First-principles data

[scalar-relativistic r2SCAN] isolated system of one neutral zinc atom and one neutral ruthenium atom, lowest electronic state found, relative to the separated-atom limit (remark: not checked against measurements): interaction energy at a separation of 1.3 Å = 34.25 eV, interaction energy at a separation of 1.4 Å = 22.18 eV, interaction energy at a separation of 1.5 Å = 13.82 eV, interaction energy at a separation of 1.6 Å = 8.397 eV, interaction energy at a separation of 1.8 Å = 2.664 eV, interaction energy at a separation of 2 Å = 0.418 eV
[scalar-relativistic Hartree-Fock] isolated system of one neutral calcium atom and one neutral xenon atom, lowest electronic state found, relative to the separated-atom limit (remark: not checked against measurements): interaction energy at a separation of 3.25 Å = 0.575 eV, interaction energy at a separation of 3.5 Å = 0.394 eV, interaction energy at a separation of 3.75 Å = 0.270 eV, interaction energy at a separation of 4 Å = 0.183 eV, interaction energy at a separation of 4.4 Å = 0.095 eV
[scalar-relativistic ωB97M-V] an isolated pair of neutral O and Y atoms, lowest electronic state found, relative to the separate atoms (remark: not checked against measurements): interaction energy at a separation of 0.45 Å = 884.4 eV, interaction energy at a separation of 0.5 Å = 658.9 eV, interaction energy at a separation of 0.6 Å = 381.8 eV, interaction energy at a separation of 0.7 Å = 221.0 eV, interaction energy at a separation of 0.8 Å = 125.9 eV, interaction energy at a separation of 0.9 Å = 70.44 eV
[scalar-relativistic PBE0] isolated system of one neutral chlorine atom and one neutral osmium atom, lowest electronic state found, relative to the separated-atom limit (remark: not checked against measurements; lacks spin-orbit coupling, which matters here): interaction energy at a separation of 1 Å = 129.9 eV, interaction energy at a separation of 1.1 Å = 80.75 eV, interaction energy at a separation of 1.2 Å = 49.69 eV, interaction energy at a separation of 1.3 Å = 30.20 eV, interaction energy at a separation of 1.4 Å = 17.77 eV, interaction energy at a separation of 1.5 Å = 9.564 eV
[scalar-relativistic ωB97M-V] isolated system of one neutral fluorine atom and one neutral rhodium atom, lowest electronic state found, relative to the separated-atom limit (remark: not checked against measurements): interaction energy at a separation of 0.2 Å = 7653.8 eV, interaction energy at a separation of 0.25 Å = 4743.1 eV, interaction energy at a separation of 0.3 Å = 3085.2 eV, interaction energy at a separation of 0.35 Å = 2105.6 eV, interaction energy at a separation of 0.4 Å = 1498.5 eV, interaction energy at a separation of 0.45 Å = 1095.9 eV
[scalar-relativistic PBE0] isolated system of one neutral aluminum atom and one neutral ruthenium atom, lowest electronic state found, relative to the separated-atom limit (remark: not checked against measurements): interaction energy at a separation of 0.5 Å = 1091.6 eV, interaction energy at a separation of 0.6 Å = 617.9 eV, interaction energy at a separation of 0.7 Å = 376.0 eV, interaction energy at a separation of 0.8 Å = 236.8 eV, interaction energy at a separation of 0.9 Å = 150.6 eV, interaction energy at a separation of 1 Å = 94.65 eV
[scalar-relativistic MP2] isolated system of one neutral mercury atom and one neutral bismuth atom, lowest electronic state found, relative to the separated-atom limit (remark: not checked against measurements): interaction energy at a separation of 0.9 Å = 679.9 eV, interaction energy at a separation of 1 Å = 431.5 eV, interaction energy at a separation of 1.1 Å = 277.3 eV
[scalar-relativistic CCSD(T)] isolated system of one neutral aluminum atom and one neutral gold atom, lowest electronic state found, relative to the separated-atom limit (remark: not checked against measurements): interaction energy at a separation of 1.2 Å = 49.47 eV, interaction energy at a separation of 1.3 Å = 30.77 eV, interaction energy at a separation of 1.4 Å = 18.74 eV, interaction energy at a separation of 1.5 Å = 10.89 eV, interaction energy at a separation of 1.6 Å = 5.703 eV, interaction energy at a separation of 1.8 Å = -0.008 eV